Calculated properties

crystal, space group, theory, remark, total magnetic moment per atom [μB/atom]
MgBe₄Se₃S₂, Cmc2₁, r2SCAN+rVV10, -, 0.00
La₃ThW₆O₂₄, P1̄, HSE06, the magnetic order is undecided, 0.03
TlTiTe2, P63/mmc, r2SCAN, the magnetic order is undecided, 0.25
Zr₇N₈, P3̄m1, r2SCAN, -, 0.00
CsNd₁₂Co₁₂Si₁₂, Cmmm, r2SCAN+rVV10, 4f moments left out; the magnetic order is undecided, 0.00
Na4AgCl6, Cc, r2SCAN+rVV10, -, 0.00
Sc₂Ti₂O₇, C2/m, r2SCAN, -, 0.00
ReCoB4, Pmma, PBEsol, -, 0.00
Sc₃TaFe₈, P4̄m2, r2SCAN, -, 1.17
AlV₃O₉, P6̄c2, r2SCAN+U, -, 0.00
Cu₃SiTe₄, I4̄2m, r2SCAN+rVV10, -, 0.00
Cu₃Ta₄O₁₂, Im3̄, r2SCAN, the magnetic order is undecided, 0.05